First-principles data

Crystal; Space group; Case; Theory; Result
NiHf2S4; Cm; temperature: 600, doping: 21; r2SCAN; "electron transport effective mass at 600 K and a carrier density of 10²¹ cm⁻³ 1.00 mₑ; N_v*K* at 600 K for an electron density of 10²¹ cm⁻³ 2.8; doping-optimised n-type power factor along the most favourable axis at 600 K for a 10 fs scattering time 49.0 μW/(cm K²); conductivity effective mass m*_c at 600 K for a hole concentration of 10²¹ cm⁻³ 1.33 mₑ; hole complexity factor at 600 K and p = 10²¹ cm⁻³ 1.3; maximum p-type power factor along the best axis at 600 K (τ = 10 fs) 25.6 μW/(cm K²)"
Li2ZrP2; P-3m1; temperature: 600, doping: 21; r2SCAN; "electron transport effective mass at 600 K and a carrier density of 10²¹ cm⁻³ 0.49 mₑ; N_v*K* at 600 K for an electron density of 10²¹ cm⁻³ 4.5; conductivity effective mass m*_c at 600 K for a hole concentration of 10²¹ cm⁻³ 0.41 mₑ; hole complexity factor at 600 K and p = 10²¹ cm⁻³ 3.7; two-signed Seebeck coefficient at 600 K 9 μV K⁻¹"
trigonal Mg₂BaP₂; P-3m1, trigonal; temperature: 600, doping: 21; r2SCAN; "electron transport effective mass at 600 K and a carrier density of 10²¹ cm⁻³ 0.54 mₑ; N_v*K* at 600 K for an electron density of 10²¹ cm⁻³ 4.1; doping-optimised n-type power factor along the most favourable axis at 600 K for a 10 fs scattering time 56.9 μW/(cm K²); conductivity effective mass m*_c at 600 K for a hole concentration of 10²¹ cm⁻³ 0.88 mₑ; hole complexity factor at 600 K and p = 10²¹ cm⁻³ 4.4; maximum p-type power factor along the best axis at 600 K (τ = 10 fs) 51.2 μW/(cm K²)"
cubic NbTl₃Se₄; I-43m, cubic; temperature: 600, doping: 21; r2SCAN; "electron transport effective mass at 600 K and a carrier density of 10²¹ cm⁻³ 2.08 mₑ; N_v*K* at 600 K for an electron density of 10²¹ cm⁻³ 3.7; doping-optimised n-type power factor along the most favourable axis at 600 K for a 10 fs scattering time 56.5 μW/(cm K²); conductivity effective mass m*_c at 600 K for a hole concentration of 10²¹ cm⁻³ 0.96 mₑ; hole complexity factor at 600 K and p = 10²¹ cm⁻³ 4.3; maximum p-type power factor along the best axis at 600 K (τ = 10 fs) 53.7 μW/(cm K²)"
cubic K₂CsAs; Fm-3m, cubic; temperature: 600, doping: 21; r2SCAN; "electron transport effective mass at 600 K and a carrier density of 10²¹ cm⁻³ 0.45 mₑ; N_v*K* at 600 K for an electron density of 10²¹ cm⁻³ 3.3; doping-optimised n-type power factor along the most favourable axis at 600 K for a 10 fs scattering time 25.0 μW/(cm K²); conductivity effective mass m*_c at 600 K for a hole concentration of 10²¹ cm⁻³ 1.60 mₑ; hole complexity factor at 600 K and p = 10²¹ cm⁻³ 4.2; maximum p-type power factor along the best axis at 600 K (τ = 10 fs) 59.4 μW/(cm K²)"
tetragonal CuCl; P4₂/ncm, tetragonal; temperature: 600, doping: 21; r2SCAN; "electron transport effective mass at 600 K and a carrier density of 10²¹ cm⁻³ 1.00 mₑ; N_v*K* at 600 K for an electron density of 10²¹ cm⁻³ 0.8; doping-optimised n-type power factor along the most favourable axis at 600 K for a 10 fs scattering time 13.3 μW/(cm K²); conductivity effective mass m*_c at 600 K for a hole concentration of 10²¹ cm⁻³ 1.87 mₑ; hole complexity factor at 600 K and p = 10²¹ cm⁻³ 2.4; maximum p-type power factor along the best axis at 600 K (τ = 10 fs) 57.1 μW/(cm K²)"
rhombohedral NbCsF₆; R-3, rhombohedral; temperature: 600, doping: 21; r2SCAN; "electron transport effective mass at 600 K and a carrier density of 10²¹ cm⁻³ 84.26 mₑ; N_v*K* at 600 K for an electron density of 10²¹ cm⁻³ 0.0; doping-optimised n-type power factor along the most favourable axis at 600 K for a 10 fs scattering time 2.5 μW/(cm K²); conductivity effective mass m*_c at 600 K for a hole concentration of 10²¹ cm⁻³ 35.43 mₑ; hole complexity factor at 600 K and p = 10²¹ cm⁻³ 0.2; maximum p-type power factor along the best axis at 600 K (τ = 10 fs) 8.7 μW/(cm K²)"
alpha-PdCl2; Pnnm; temperature: 600, doping: 21; r2SCAN; "electron transport effective mass at 600 K and a carrier density of 10²¹ cm⁻³ 1.22 mₑ; N_v*K* at 600 K for an electron density of 10²¹ cm⁻³ 3.6; doping-optimised n-type power factor along the most favourable axis at 600 K for a 10 fs scattering time 116.4 μW/(cm K²); conductivity effective mass m*_c at 600 K for a hole concentration of 10²¹ cm⁻³ 3.65 mₑ; hole complexity factor at 600 K and p = 10²¹ cm⁻³ 2.1; maximum p-type power factor along the best axis at 600 K (τ = 10 fs) 61.1 μW/(cm K²)"
rhombohedral TiTlLi₃Se₄; R3m, rhombohedral; temperature: 600, doping: 21; r2SCAN; "electron transport effective mass at 600 K and a carrier density of 10²¹ cm⁻³ 2.73 mₑ; N_v*K* at 600 K for an electron density of 10²¹ cm⁻³ 1.6; doping-optimised n-type power factor along the most favourable axis at 600 K for a 10 fs scattering time 33.2 μW/(cm K²); conductivity effective mass m*_c at 600 K for a hole concentration of 10²¹ cm⁻³ 3.39 mₑ; hole complexity factor at 600 K and p = 10²¹ cm⁻³ 1.9; maximum p-type power factor along the best axis at 600 K (τ = 10 fs) 44.6 μW/(cm K²)"
tetragonal NbRbBr₆; I-4, tetragonal; temperature: 600, doping: 21; r2SCAN; "electron transport effective mass at 600 K and a carrier density of 10²¹ cm⁻³ 3.53 mₑ; N_v*K* at 600 K for an electron density of 10²¹ cm⁻³ 1.1; doping-optimised n-type power factor along the most favourable axis at 600 K for a 10 fs scattering time 26.2 μW/(cm K²); conductivity effective mass m*_c at 600 K for a hole concentration of 10²¹ cm⁻³ 3.75 mₑ; hole complexity factor at 600 K and p = 10²¹ cm⁻³ 1.1; maximum p-type power factor along the best axis at 600 K (τ = 10 fs) 29.5 μW/(cm K²)"
Li2ThP2; P-3m1; temperature: 600, doping: 21; r2SCAN; "electron transport effective mass at 600 K and a carrier density of 10²¹ cm⁻³ 0.93 mₑ; N_v*K* at 600 K for an electron density of 10²¹ cm⁻³ 4.2; doping-optimised n-type power factor along the most favourable axis at 600 K for a 10 fs scattering time 63.6 μW/(cm K²); conductivity effective mass m*_c at 600 K for a hole concentration of 10²¹ cm⁻³ 1.40 mₑ; hole complexity factor at 600 K and p = 10²¹ cm⁻³ 6.3; maximum p-type power factor along the best axis at 600 K (τ = 10 fs) 88.2 μW/(cm K²)"
orthorhombic K₂Se₂; Cmce, orthorhombic; temperature: 600, doping: 21; r2SCAN; "electron transport effective mass at 600 K and a carrier density of 10²¹ cm⁻³ 2.55 mₑ; N_v*K* at 600 K for an electron density of 10²¹ cm⁻³ 1.1; doping-optimised n-type power factor along the most favourable axis at 600 K for a 10 fs scattering time 39.1 μW/(cm K²); conductivity effective mass m*_c at 600 K for a hole concentration of 10²¹ cm⁻³ 3.50 mₑ; hole complexity factor at 600 K and p = 10²¹ cm⁻³ 0.7; maximum p-type power factor along the best axis at 600 K (τ = 10 fs) 20.7 μW/(cm K²)"